Simulation summary

Task: estimate the r²SCAN+rVV10 result for a Si atom (bonded to 2 H and I, and to Si of the surface) of intact adsorbed SiH2I2 on pristine NiSi(010) in the Pnma setting with b as the smallest lattice parameter (coverage 0.89 × 10¹⁴ cm⁻²) (remark: the thin slab distorts; the surface is metastable, as it has a lower form; partly dissociated, with a bond stretched by over 18%; at best metastable, as a reacted form is lower).
Answer: minimum Si–H bond length 1.48 Å, maximum Si–H bond length 1.49 Å, Si–I bond length 2.73 Å, bond distance r(Si–Si) to the surface 2.38 Å and Δz above the uppermost heavy atom of the adsorbate-free surface 2.2 Å

Task: estimate the r²SCAN+rVV10 result for a Si atom (in ClH2Si; bonded to 2 H and Cl, and to As of the surface) of reacted SiH2Cl2 (split into ClH2Si (on As) and Cl (on Ga)) on bare GaAs (110) substrate (coverage 0.74 × 10¹⁴ cm⁻²) (remark: other products may be lower).
Answer: minimum Si–H bond length 1.48 Å, maximum Si–H bond length 1.49 Å, Si–Cl bond length 2.08 Å, Si–As(surf) bond length 2.33 Å and Δz above the uppermost heavy atom of the adsorbate-free surface 1.4 Å

Task: estimate the r²SCAN+rVV10 result for a Si atom (in H6NSi3; bonded to 2 H and N, and to 2 Mo of the surface; one of 3 alike) of reacted trisilylamine (split into H7NSi3 (on Mo) and 2 × H (on Mo)) on adsorbate-free Mo(110) (coverage 0.89 × 10¹⁴ cm⁻²) (remark: other products may be lower).
Answer: minimum Si–H bond length 1.49 Å, maximum Si–H bond length 1.62 Å, Si–N bond length 1.81 Å, minimum Si–Mo bond distance to the substrate 2.56 Å, maximum bond length r_max(Si–Mo_surf) 2.62 Å and Δz above the uppermost heavy atom of the adsorbate-free surface 2.1 Å

Task: estimate the r²SCAN+rVV10 result for a Si atom (bonded to 3 H and N; one of 3 alike) of intact adsorbed trisilylamine on F-terminated amorphous Al2O3 (7.2 F nm⁻²) (coverage 0.90 × 10¹⁴ cm⁻²) (remark: one small patch, and a learned potential made the glass; the surface is metastable, as it has a lower form).
Answer: minimum Si–H bond length 1.47 Å, maximum Si–H bond length 1.48 Å, Si–N bond length 1.81 Å and Δz above the uppermost heavy atom of the adsorbate-free surface 0.7 Å

Q: What does r²SCAN+rVV10 give for a Si atom (in a molecule with no bond to the surface; bonded to 3 H and N) of intact adsorbed SiH3(NiPr2) on α-cristobalite SiO2(101) with 4.9 single silanols per nm² (coverage 0.61 per nm²)?
A: The minimum Si–H bond length is 1.48 Å, the maximum Si–H bond length is 1.49 Å, the Si–N bond length is 1.75 Å and the Δz above the uppermost heavy atom of the adsorbate-free surface is 2.5 Å.

Task: estimate the r²SCAN+rVV10 result for a Si atom (in ClH2Si; bonded to 2 H and Cl, and to O of the surface) of reacted SiH2Cl2 (split into ClH2Si (on O and Zr) and Cl (on Zr)) on ZrO2(-111) (monoclinic, clean surface) (coverage 0.75 × 10¹⁴ cm⁻²) (remark: other products may be lower).
Answer: minimum Si–H bond length 1.47 Å, maximum Si–H bond length 1.48 Å, Si–Cl bond length 2.13 Å, Si–O(surf) bond length 1.62 Å and Δz above the uppermost heavy atom of the adsorbate-free surface 1.6 Å

Q: What does r²SCAN+rVV10 give for a Si atom (in H8NSi3; bonded to 3 H and N; Si-N 1.77 Å) of reacted trisilylamine (split into H8NSi3 (on O and Zn) and H (on Ga)) on bare non-crystalline InGaZnO4 (coverage 0.86 × 10¹⁴ cm⁻²) (remark: one small patch, and a learned potential made the glass; other products may be lower)?
A: The minimum Si–H bond length is 1.48 Å, the maximum Si–H bond length is 1.49 Å and the Δz above the uppermost heavy atom of the adsorbate-free surface is 0.9 Å.

Q: What does r²SCAN+rVV10 give for a Si atom (bonded to 3 H and N; one of 3 alike) of intact adsorbed trisilylamine on adsorbate-free CoSi2(111) cut to expose an intact Si-Co-Si sandwich layer (coverage 0.91 × 10¹⁴ cm⁻²) (remark: at best metastable, as a reacted form is lower)?
A: The minimum Si–H bond length is 1.47 Å, the maximum Si–H bond length is 1.49 Å, the Si–N bond length is 1.82 Å and the Δz above the uppermost heavy atom of the adsorbate-free surface is 2.9 Å.